Compound & Symmetry & Functional & Result \\
\hline
W$_{15}$Te$_6$Se$_{14}$S$_{10}$ & P$\bar{6}$, no. 174 & an independent-particle absorption spectrum (r2SCAN, shifted to HSE06's gap) & computed height of the onset of absorption above the band gap 0.27 eV; birefringence at 589 nm 0.874; refractive index at 589 nm 4.16 \\
Mg3Ga2Te4 & I41/amd & r2SCAN+rVV10 & computed Kane energy of the transition across the least direct gap 0.79 eV \\